Calculated properties

When Sc₃BO₆ (No. 36) is calculated with DFT (r2SCAN), the single-crystal elastic constant C11 is 360 GPa, the single-crystal elastic constant C12 is 74.3 GPa, the single-crystal elastic constant C13 is 118 GPa, the single-crystal elastic constant C22 is 270 GPa, the single-crystal elastic constant C23 is 96.7 GPa and the single-crystal elastic constant C33 is 404 GPa.
We ran DFT (r2SCAN) on Cu₈ZnAl₂ intermetallic (No. 2) and found that its single-crystal elastic constant C45 is -21.5 GPa, its single-crystal elastic constant C46 is 10.9 GPa and its single-crystal elastic constant C56 is -15.0 GPa.
When Y₂CoGa₂ intermetallic (No. 12) is calculated with DFT (r2SCAN), the single-crystal elastic constant C46 is 4.1 GPa.
We ran r²SCAN+rVV10 on C₁₂H₁₄Cl₄N₄O₂Pt (No. 2) and found that its single-crystal elastic constant C24 is 0.9 GPa, its single-crystal elastic constant C25 is 0.1 GPa, its single-crystal elastic constant C26 is 0.3 GPa, its single-crystal elastic constant C34 is 3.6 GPa, its single-crystal elastic constant C35 is -1.0 GPa and its single-crystal elastic constant C36 is 5.7 GPa.
When Mg₃Ag₂Ga₂ intermetallic (No. 71) is calculated with DFT (r2SCAN), the single-crystal elastic constant C44 is 40.3 GPa, the single-crystal elastic constant C55 is 14.5 GPa and the single-crystal elastic constant C66 is 21.4 GPa.
When La₆As₃P₂S (No. 12) is calculated with r²SCAN+rVV10, the single-crystal elastic constant C46 is -9.4 GPa.
We ran r²SCAN+rVV10 on C₂₀H₁₈I₄N₄O₂ (No. 2) and found that its single-crystal elastic constant C44 is 7.5 GPa, its single-crystal elastic constant C55 is 5.9 GPa, its single-crystal elastic constant C66 is 2.4 GPa, its single-crystal elastic constant C14 is 3.3 GPa, its single-crystal elastic constant C15 is 3.5 GPa and its single-crystal elastic constant C16 is 3.3 GPa.
When Bi4Ti3O12 (Pc) is calculated with DFT (r2SCAN), the single-crystal elastic constant C46 is 3.8 GPa.
We ran DFT (r2SCAN) on ordered Ba₀.₈Sr₀.₂F₂ (No. 87) and found that its single-crystal elastic constant C11 is 99.0 GPa, its single-crystal elastic constant C12 is 44.8 GPa, its single-crystal elastic constant C13 is 45.5 GPa, its single-crystal elastic constant C33 is 99.3 GPa, its single-crystal elastic constant C44 is 26.8 GPa and its single-crystal elastic constant C66 is 26.8 GPa.
When potassium sodium copper oxide (KNa₂CuO₂) (No. 107) is calculated with DFT (r2SCAN), the single-crystal elastic constant C11 is 79.4 GPa, the single-crystal elastic constant C12 is 15.2 GPa, the single-crystal elastic constant C13 is 36.7 GPa, the single-crystal elastic constant C33 is 56.4 GPa, the single-crystal elastic constant C44 is -0.3 GPa and the single-crystal elastic constant C66 is 25.7 GPa.
When Sr₂PtZn intermetallic (No. 38) is calculated with DFT (r2SCAN), the single-crystal elastic constant C44 is 23.4 GPa, the single-crystal elastic constant C55 is 20.6 GPa and the single-crystal elastic constant C66 is 20.6 GPa.
When bismuth magnesium niobium oxide (Bi₆MgNb₃O₁₈) (No. 1) is calculated with DFT (r2SCAN), the single-crystal elastic constant C24 is -4.4 GPa, the single-crystal elastic constant C25 is -0.3 GPa, the single-crystal elastic constant C26 is 7.6 GPa, the single-crystal elastic constant C34 is -4.0 GPa, the single-crystal elastic constant C35 is 4.9 GPa and the single-crystal elastic constant C36 is 2.0 GPa.
We ran r²SCAN+rVV10 on La₄Bi₂SbP (No. 10) and found that its single-crystal elastic constant C46 is 18.3 GPa.
When Sb2OF8 (C2/m) is calculated with r²SCAN+rVV10 (remark: elastically unstable), the single-crystal elastic constant C46 is -0.3 GPa.
When Ta₃Cr₂Ru intermetallic (No. 123) is calculated with DFT (r2SCAN), the single-crystal elastic constant C11 is 418 GPa, the single-crystal elastic constant C12 is 156 GPa, the single-crystal elastic constant C13 is 141 GPa, the single-crystal elastic constant C33 is 434 GPa, the single-crystal elastic constant C44 is 70.9 GPa and the single-crystal elastic constant C66 is 82.9 GPa.
We ran DFT (r2SCAN) on iridium boride (Ir₅B₄) (No. 194) and found that its single-crystal elastic constant C11 is 436 GPa, its single-crystal elastic constant C12 is 283 GPa, its single-crystal elastic constant C13 is 271 GPa, its single-crystal elastic constant C33 is 357 GPa and its single-crystal elastic constant C44 is 190 GPa.